First-principles data

At the DFT (PBEsol) level, the (010) face of Ta$_{2}$AsP (No. 44) (10.2 Å film) shows a work function of 4.7 eV.